harmonic transition-state theory on RPBE//rev-vdW-DF2 run on the reaction Ti(N(CH3)2)2Cl* + Al(CH3)3Cl* → Ti(N(CH3)2)2(CH3)Cl* + Al(CH3)2Cl* on Al-terminated Al3Ti(110) finished: log10 of the forward rate constant in s⁻¹ (200 °C, per site at unit coverages) = -3.9, log10 of the forward rate constant in s⁻¹ (300 °C, per site at unit coverages) = -1.2, log10 of the forward rate constant in s⁻¹ (400 °C, per site at unit coverages) = 0.7
transition-state theory on optB88-vdW//r²SCAN+rVV10 run on bare Mo(110), reaction MoO2Cl2 → MoO2Cl* + Cl* at a full inhibitor layer of 1,2,4-triazole (bound by triazole → C2H3N3*; 2.6 per nm²), 1.54 nm² cell, gas at 10 Pa (remark: not checked against measurements; the product can fall back, so it assumes a further step that takes 1 s; with estimated vibrations) finished: log10 of the net rate per site in s⁻¹, ignoring competing reactions (250 °C) = -0.2, log10 of the net rate per site in s⁻¹, ignoring competing reactions (400 °C) = 0.7, log10 of the net rate per site in s⁻¹, ignoring competing reactions (550 °C) = 0.5
r²SCAN run on amorphous oxide with a metal composition of In:Ga:Zn = 3:1:1, O atom (bonded to 2 In and 1 Ga; 2.41 Å from the defect) at interstitial H (charge -1; as a hydroxyl; nearest metals Ga at 2.3 Å, In at 2.5 Å, In at 2.5 Å, In at 2.8 Å and Ga at 2.9 Å) (remark: such values missed their lab check; a learned potential made the glass; it may ionize in a larger cell; metals trap two of the electrons, and in HSE06 such forms are almost never as stable as charge +1; includes a lasting rearrangement of the glass; the sign means little, as η is near 1) finished: quadrupole coupling C_Q of ¹⁷O = -5.06 MHz, field-gradient asymmetry η = 0.95
r²SCAN+rVV10 run on Si(110) surface with all other surface sites capped by H, reaction GeH3* + H* → GeH2* + H2(g) (elimination from an adsorbed fragment; the group's H leaves with the other site's H) at two bonded surface atoms (Si-GeH3 and Si-H), cell cross-section 1.25 nm² parallel to the surface (remark: not checked against measurements) finished: reaction energy (to the separated products, at the best site found) = 1.55 eV
HSE06 on r²SCAN+rVV10 geometries run on isolated slab with 5 metal-atom layers built from bulk non-polar Pbcn ZrO2 in the (010) orientation, indices based on a 5.0 × 5.6 × 5.2 Å unit cell, bare surfaces (remark: this method missed its lab check; the Pbcn crystal isn't quite a minimum; it may have no barrier to the lower form; only metastable; the k-mesh can miss a band edge) finished: ionisation energy (from the bulk band edge, face with the higher vacuum level) = 5.85 eV, ionisation energy (from the bulk band edge, face with the lower vacuum level) = 5.82 eV
r²SCAN+rVV10 run on SiF4/C54-TiSi2(001), clean surface, molecular adsorption, coverage 0.64 nm⁻² (remark: the thin slab distorts; the surface is metastable, as it has a lower form; a bond of the surface opens) finished: deformation energy of the surface = 0.41 eV, deformation energy of the adsorbate = 4.03 eV, interaction energy of the deformed adsorbate and surface = -5.85 eV, nonlocal dispersion term of the adsorption energy = -0.26 eV, zero-point energy change on adsorption = -0.02 eV, highest harmonic wavenumber of the adsorbate = 933 cm-1
r²SCAN-D4//PBE0-D3(BJ) run on gas-phase reaction GaH2(SiH3) → GaH + SiH4 (remark: not checked against measurements) finished: reaction enthalpy at 298 K = 89.5 kJ/mol
r²SCAN+SOC + Boltzmann transport with a constant mean free path run on BaPd4B (Pnma), r2SCAN structure, axes b < a < c (remark: not checked against measurements) finished: transverse orbital magnetoresistance Δρ/ρ (averaged over three axes, with field times mean free path at 100 T nm) = 6.1 %, transverse orbital magnetoresistance Δρ/ρ (averaged over three axes, with field times mean free path at 1000 T nm) = 130 %, longitudinal orbital magnetoresistance Δρ/ρ (averaged over three axes, with field times mean free path at 100 T nm) = 2.2 %, longitudinal orbital magnetoresistance Δρ/ρ (averaged over three axes, with field times mean free path at 1000 T nm) = 25 %
r²SCAN run on alpha-quartz SiO2 (P3221), As on Si's site next to C on Si's site, charge +1, C1 symmetry, local vibrational mode: the 2nd highest of 2 (remark: its lab check passed, but had no case like this) finished: isotope shift of the harmonic wavenumber (¹³C in place of ¹²C at the defect's C) = -38.2 cm-1
ωB97M-V//ωB97X-D3(BJ) (ωB97X-V for some structures) run on reaction NiCl2(g) + Si2H6(g) → Ni(SiH3)Cl(g) + SiH3Cl(g) (remark: not checked against measurements) finished: activation enthalpy at 298 K (from separated reactants, triplet path) = 47.2 kJ/mol
harmonic transition-state theory on r²SCAN+rVV10//rev-vdW-DF2 run on reaction Al(CH3CH(CH2)CH3)2(N(CH3)2)* → Al(CH3CH(CH2)CH3)2* + N(CH3)2* on Al-terminated Al3Ta(110) (remark: the same calculation in rev-vdW-DF2 missed its lab check on barriers) finished: log10 of the forward rate constant in s⁻¹ (200 °C) = 5.3, log10 of the forward rate constant in s⁻¹ (300 °C) = 6.8, log10 of the forward rate constant in s⁻¹ (400 °C) = 7.8, log10 of the backward rate constant in s⁻¹ (300 °C, per site at unit coverages) = 8.1, log10 of the reaction probability per collision from the gas (300 °C) = 0.0
CCSD(T)//ωB97X-D3(BJ) run on gas-phase DI channel e⁻ + SiH2(NH2) → 2e⁻ + SiH(NH2)⁺ + H (remark: not checked against measurements) finished: thermochemical threshold energy at 0 K = 10.64 eV
RPA+rSE@PBEsol//r²SCAN+rVV10 run on NH3 on fluorinated m-HfO2(001) (7.6 bridging F/nm²), molecular adsorption, coverage 0.95 nm⁻² (remark: not checked against measurements; one of several forms of this termination; the surface is metastable, as it has a lower form) finished: adsorption energy (negative if bound) = -1.57 eV
r²SCAN run on amorphous oxide with a metal composition of In:Ga:Zn = 4:1:1, Zn atom (bonded to 4 O; 2.48 Å from the defect) at interstitial H (charge -1; as a hydroxyl; nearest metals In at 2.4 Å, Zn at 2.5 Å, In at 2.5 Å, In at 2.8 Å and In at 2.9 Å) (remark: not checked against measurements; a learned potential made the glass; metals trap two of the electrons, and in HSE06 such forms are almost never as stable as charge +1; includes a lasting rearrangement of the glass; without the cell's charged background, about 0.2 eV higher per unit of positive charge; with the core hole its sign may differ) finished: initial-state Zn 1s binding-energy shift (relative to its element's mean in the defect-free film) = 0.30 eV, initial-state Zn 1s binding-energy shift (relative to the same atom without the defect) = 0.04 eV
r²SCAN+rVV10 run on a shorted capacitor of polar (Pca21) HfO2 (001) between Re(0001) electrodes, 8 cation planes thick, hcp Re strained to fit the film, abrupt single-domain model, polarization counted from cubic fluorite, planes counted from the interface that the polarization points away from (remark: not checked against measurements; the electrode is strained by up to 5.3%) finished: density of states at the Fermi level in cation plane 1 = 0.080 per eV per cation, density of states at the Fermi level in cation plane 2 = 0.0048 per eV per cation, density of states at the Fermi level in cation plane 3 = 0.00026 per eV per cation, density of states at the Fermi level in cation plane 4 = 1.9e-05 per eV per cation, density of states at the Fermi level in cation plane 5 = 4.5e-05 per eV per cation, density of states at the Fermi level in cation plane 6 = 0.00050 per eV per cation
r²SCAN+rVV10 run on a-WO3 surface (4.1 OH nm⁻²) representing the native oxide of tungsten, reaction MoCl5 → MoCl4* + Cl* at a full inhibitor layer of (dimethylamino)trimethylsilane (bound by SiMe3(NMe2) + H* → SiC3H9* + C2H7N; 2.7 per nm²), cell footprint 1.46 nm² (remark: not checked against measurements; a surface atom is drawn up, over an unknown barrier; one patch of a glass that a learned potential made) finished: reaction energy (from the separated reactants to the adsorbed products) = -0.30 eV
LAK on r²SCAN geometries run on amorphous GaZnO_x (Ga/Zn = 5/1), O atom (neighbours Ga at 1.84 Å (which has 4 O), Ga at 1.91 Å (3 O), Ga at 1.96 Å (5 O); 3.35 Å from the defect) at an O vacancy holding one H (charge -1; as H on metal; the missing O was bonded to 3 Ga; nearest metals Ga at 1.6 Å, Ga at 1.8 Å, Ga at 2.1 Å, Ga at 3.4 Å and Ga at 3.4 Å) (remark: such values missed their lab check; a learned potential made the glass; metals trap two of the electrons, and in HSE06 such forms are almost never as stable as charge +1) finished: quadrupole coupling C_Q of ¹⁷O = 4.83 MHz, field-gradient asymmetry η = 0.32
ωB97M-V//r²SCAN+rVV10 run on AlMe2Cl adsorbed on fluorinated hexagonal La2O3(0001), with 15.0 F per nm², molecular adsorption, coverage 0.83 nm⁻² (remark: not checked against measurements; one of several forms of this termination; counts from the monomer, though the vapour can be largely dimers; the surface is metastable, as it has a lower form) finished: adsorption energy (negative if bound) = -1.75 eV
r²SCAN run on zinc-blende GaAs (F-43m), interstitial Cu, charge +1, atom: As with 1 Cu at 2.50 Å and 4 Ga at 2.50 Å, 2.5 Å from the defect finished: Bader charge of As (ground state) = -0.72 e, change in the Bader charge of As (from the perfect crystal) = -0.05 e
r²SCAN with half a core hole run on InGaZnO4 in the amorphous phase, O atom (neighbours Ga at 1.91 Å (which has 5 O), In at 2.16 Å (5 O), In at 2.17 Å (5 O), In at 2.22 Å (6 O)), quenched structure 4, no defects, broadening of 1 eV, energy axis shifted so the ZnO peak matches experiment (remark: such values missed their lab check; a learned potential made the glass) finished: onset of the O K-edge absorption (where the cross-section reaches 0.25 Mb) = 532.06 eV, centroid of the O K-edge absorption (over 528 to 548 eV) = 538.81 eV, peak energy of the O K-edge absorption (1st of 4 peaks) = 534.3 eV, peak energy of the O K-edge absorption (2nd of 4 peaks) = 537.5 eV, peak energy of the O K-edge absorption (3rd of 4 peaks) = 541.1 eV, peak energy of the O K-edge absorption (4th of 4 peaks) = 546.0 eV
DD-r²SCAN run on diamond-cubic germanium (No. 227), substitutional Mn, total magnetic moment 3 μB for q = 0 and 4 μB for q = -1 (remark: may be a broken-symmetry spin state; depends on the cell's size; such values missed their lab check) finished: vertical emission energy if radiative (electron capture at charge 0) = 0.44 eV, vertical photoionization energy (electron release from charge -1) = 0.52 eV, vertical emission energy if radiative (hole capture at charge -1) = 0.19 eV, vertical photoionization energy (hole release from charge 0) = 0.26 eV
r²SCAN run on nitrogen substituting for oxygen in amorphous indium gallium zinc oxide (In:Ga:Zn = 5:1:6), at the oxygen position bound to zinc at 1.94, 1.97 and 2.03 Å and to indium at 2.10 Å before defect formation (remark: a learned potential made the glass; not checked against measurements, and a related check on crystals missed; one site in one model; in a larger cell the conduction band may take its electrons) finished: reaction energy of filling the O vacancy (negative if favourable) (from ½N2, charge 0 when empty and -1 when filled, Fermi level at the conduction band minimum) = 1.20 eV, reaction energy of filling the O vacancy (negative if favourable) (from ½N2, charge +2 when empty and -1 when filled, Fermi level at the conduction band minimum) = 2.27 eV
RPBE run on the C11b WSi2(110) / 4 atomic planes of hcp Ru(0001) / C11b WSi2(110) junction, listed from the bottom up, matched at 1:3:1 surface cells, strained by up to 2.5%, close-packed rows parallel (remark: the same calculation in r2SCAN missed its lab check; an idealized interface; a lower structure may exist) finished: work of adhesion (between the Ru and the upper WSi2) = 4.16 J/m²
PBEsol ΔSCF on r²SCAN+rVV10 geometries run on Al2O3 (amorphous, 7.2 surface OH per nm²), S atom (bonded to H and C, and to Al of the surface) of intact adsorbed MeSH, 0.90 nm⁻² coverage (remark: not checked against measurements; one small patch, and a learned potential made the glass; the surface is metastable, as it has a lower form) finished: core-level S 2p3/2 binding-energy shift (relative to S bonded to H and C in gaseous MeSH) = 0.06 eV
PBE0-D3(BJ)/SMD//B3LYP-D4 run on attack by HF(aq) on the SiON model cluster Si(OSiH3)3-NHSiH3 with rupture of the Si–N bond, associative pathway, 3 additional explicit waters, etchant concentration 1 mol/L (remark: this method missed its lab check) finished: Gibbs energy of the product complex relative to the separated reactants (25 °C) = -2.7 kJ/mol
transition-state theory on r²SCAN+rVV10 run on bare W(110), reaction Hf(OiPr)4 → C12H27HfO4* + H* (by C-H scission; Hf(OiPr)4 = tetraisopropoxohafnium) at a full inhibitor layer of acetylacetone (enol) (bound by Hacac → C5H7O2* + ½ H2; 2.7 per nm²), 1.48 nm² cell, gas at 10 Pa (remark: not checked against measurements; with estimated vibrations) finished: Arrhenius activation energy of the reaction from the adsorbed state (250 °C) = 1.98 eV, log10 of the prefactor of the reaction from the adsorbed state in s⁻¹ (250 °C) = 9.6, log10 of the rate constant of the reaction from the adsorbed state in s⁻¹ (250 °C) = -9.4, log10 of the reverse rate constant in s⁻¹ (250 °C) = 5.6, log10 of the reaction probability per collision (250 °C) = -21.4
ωB97M-V//ωB97X-D3(BJ) run on reactant complex of the gas-phase silylation Ni(acac)2 + Si2H6 → Ni(SiH3)(acac) + SiH3OC(CH3)(CHC(CH3)(O)), triplet; acac: acetylacetonate (remark: not checked against measurements; a ground state's spin is unsure) finished: enthalpy at 298 K relative to the separated reactants = -25.2 kJ/mol
HSE run on ordered Hf0.5Zr0.5O2 (No. 7), F incorporated on the O sublattice complexed with F incorporated on the O sublattice, ordered alloy, ground-state structure in each charge state (remark: the pair may not be bound; its two charges lie on unlike sites or axes; not checked against measurements) finished: transition level above valence band (+2/-2) = 5.09 eV, pressure coefficient of the transition level's height above the valence band (+2/-2) = 6 meV/GPa, pressure coefficient of the transition level's depth below the conduction band (+2/-2) = 5 meV/GPa
r²SCAN ΔSCF on r²SCAN+rVV10 geometries run on clean Co(0001) surface, surface Co atom (bonded to H and 9 Co, and to S of the adsorbate; 0.1 Å above the adsorbate-free surface's top heavy atom) beside the adsorbed product of the step EtSH → SEt* + H* (EtSH dissociates at a bond to H), 1.19 nm⁻² coverage (remark: its lab check passed, but had no case like this; its calibration, in a metal, may not carry over; the product may have lower forms; about the mean of a spin-split line) finished: core-level Co 2p3/2 binding energy (from the Fermi level, calibrated to one measured line) = 778.31 eV
HSE06 on r²SCAN geometries run on amorphous In-Ga-Zn oxide (In:Ga:Zn = 2:1:3), O atom (bonded to 1 In and 2 Zn; 3.72 Å from the defect) at interstitial H (charge -1; as a hydroxyl; nearest metals Zn at 2.4 Å, Zn at 2.6 Å, In at 2.7 Å, In at 2.7 Å and Zn at 2.8 Å) (remark: such values missed their lab check; a learned potential made the glass; it may ionize in a larger cell; metals trap two of the electrons, and in HSE06 such forms are almost never as stable as charge +1; includes a lasting rearrangement of the glass) finished: quadrupole coupling C_Q of ¹⁷O = 4.47 MHz
harmonic transition-state theory on rev-vdW-DF2 run on surface reaction CH3C(N)NCHO* + O* ⟶ CH3C(N)NCO* + OH* on the Cu(111) slab (remark: this method missed its lab check on barriers) finished: log10 of the forward rate constant in s⁻¹ (200 °C, per site at unit coverages) = 0.2, log10 of the forward rate constant in s⁻¹ (300 °C, per site at unit coverages) = 2.5, log10 of the forward rate constant in s⁻¹ (400 °C, per site at unit coverages) = 4.1, log10 of the backward rate constant in s⁻¹ (300 °C, per site at unit coverages) = 0.0
HSE06 on r²SCAN+rVV10 geometries run on (Mg, Sn) co-doped layered hexagonal AlN with 12.5% Mg and 12.5% Sn on the cation sites, layers held flat, fully relaxed Al36Mg6Sn6N48 supercell, one special quasi-random structure (remark: this method missed its lab check) finished: calculated band gap (counting any defect levels) = 3.01 eV